With r2SCAN ΔSCF on r2SCAN+rVV10 geometries, we obtain for an O atom (in C6H16O4V; bonded to H and V; accepting 2 H bonds from O, donating an H bond to O; one of 2 alike) of the adsorbed product of the step O-VO(OiPr)2* + H2O → O-V(OH)2(OiPr)2* (earlier: VO(OiPr)3 binds at O-H and loses OiPr as iPrOH) on α-cristobalite SiO2(101) with 4.9 single silanols per nm² (coverage 0.61 per nm²) (remark: not checked against measurements; the product may have lower forms) a core-level O 1s binding-energy shift (relative to O bonded to V in gaseous VO(OiPr)3) of 0.76 eV, an initial-state part of the O 1s shift (relative to O bonded to V in gaseous VO(OiPr)3) of 0.75 eV and a final-state (screening) part of the O 1s shift (relative to O bonded to V in gaseous VO(OiPr)3) of 0.01 eV.

Calculations on an O atom (neighbours Ga at 1.86 Å (which has 4 O), Ga at 1.87 Å (4 O), Ga at 1.88 Å (4 O); 3.59 Å from the defect) at an O vacancy holding one H (charge +1; as H on metal; the missing O was bonded to 2 Ga and 1 Zn; nearest metals Zn at 1.7 Å, Ga at 1.8 Å, Ga at 3.1 Å, Ga at 3.3 Å and Ga at 3.3 Å) in Ga-Zn-O in the amorphous phase (Ga:Zn at. ratio 2:1) with r2SCAN ΔSCF (remark: not checked against measurements; a learned potential made the glass; without the cell's charged background, about 0.2 eV higher per unit of positive charge) yield a core-level O 1s binding-energy shift (relative to its element's mean in the defect-free film) of 0.87 eV.

With PBEsol ΔSCF on HSE06 geometries, we obtain for an O atom (bonded to 2 Ga at 1.83 Å with an angle of 139°; 2.9 Å from the defect's centre; 3.0 Å into the amorphous InGaZnO4 from the interface) at an O vacancy with 2 N in place of 2 O beside it (charge 0; 1.0 Å into the amorphous InGaZnO4 from the interface) in a stack of all-amorphous SiO2-on-InGaZnO4 stack (remark: atoms' shifts narrowly missed their lab check; one small model of the interface; includes a wider rearrangement of the stack) a core-level O 1s binding-energy shift (relative to the same atom without the defect) of -0.44 eV, an initial-state part of the O 1s shift (relative to the same atom without the defect) of -0.43 eV and a final-state (screening) part of the O 1s shift (relative to the same atom without the defect) of -0.01 eV.

Calculations on an O atom (bonded to 4 Al at 1.78 to 2.13 Å; 3.4 Å from the defect's centre; 5.1 Å into the amorphous Al2O3 from the interface at the C face (000-1) of 4H-SiC) at an O vacancy (charge +2; 5.3 Å into the amorphous Al2O3 from the interface at the C face (000-1) of 4H-SiC) in a stack of Al2O3 film on (0001)-oriented 4H-SiC with r2SCAN ΔSCF on HSE06 geometries (remark: atoms' shifts narrowly missed their lab check; one small model of the interface; includes a wider rearrangement of the stack) yield a core-level O 1s binding-energy shift (relative to the same atom without the defect) of 0.98 eV.

With PBEsol ΔSCF on r2SCAN geometries, we obtain for Ge on Y's site next to Zr on Y's site in cubic Y2O3 in Ia-3 (charge -2, on the Y site with 6 O at 2.25 to 2.33 Å and the Y site with 6 O at 2.28 Å, atom: O with 1 Zr at 1.97 Å and 2 Y at 2.21 to 2.32 Å, 2.0 Å from the defect) (remark: such values missed their lab check) a core-level O 1s binding-energy shift (relative to the perfect crystal) of -0.87 eV.

Calculations on an O atom (neighbours In at 2.13 Å (which has 5 O), In at 2.14 Å (5 O), In at 2.29 Å (5 O), In at 2.29 Å (5 O); 2.79 Å from the defect) at an O vacancy (charge +2; the missing O was bonded to 3 In and 1 Zn; nearest metals In at 2.0 Å, Zn at 2.2 Å, In at 2.2 Å, In at 2.9 Å and Zn at 3.1 Å) in amorphous In-Ga-Zn oxide (In:Ga:Zn = 10:1:1) with HSE06 ΔSCF on r2SCAN geometries (remark: not checked against measurements; a learned potential made the glass; includes a lasting rearrangement of the glass; without the cell's charged background, about 0.2 eV higher per unit of positive charge) yield a core-level O 1s binding-energy shift (relative to its element's mean in the defect-free film) of 0.68 eV.

Calculations on an O atom (bonded to C, and to Cu of the surface) of intact adsorbed acetic acid on clean Cu2O(111) (coverage 0.81 per nm²) with r2SCAN ΔSCF on r2SCAN+rVV10 geometries (remark: not checked against measurements; another termination may be more stable; the surface is metastable, as it has a lower form; includes a rearrangement of the slab) yield a core-level O 1s binding-energy shift (relative to O bonded to C in gaseous AcOH) of -0.17 eV, an initial-state part of the O 1s shift (relative to O bonded to C in gaseous AcOH) of 1.99 eV and a final-state (screening) part of the O 1s shift (relative to O bonded to C in gaseous AcOH) of -2.16 eV.

Calculations on an O atom (bonded to 3 Al at 1.73 to 1.83 Å; 4.3 Å from the defect's centre; 3.1 Å into the amorphous Al2O3 from the interface) at an O vacancy (charge 0; 0.5 Å into the amorphous Al2O3 from the interface) in a stack of all-amorphous ZrO2-on-Al2O3 stack with PBEsol ΔSCF on HSE06 geometries (remark: atoms' shifts narrowly missed their lab check; one small model of the interface; includes this model's interface dipole) yield a core-level O 1s binding-energy shift (relative to the mean line inside the amorphous ZrO2 without the defect) of 0.59 eV, an initial-state part of the O 1s shift (relative to the mean line inside the amorphous ZrO2 without the defect) of -0.80 eV and a final-state (screening) part of the O 1s shift (relative to the mean line inside the amorphous ZrO2 without the defect) of 1.39 eV.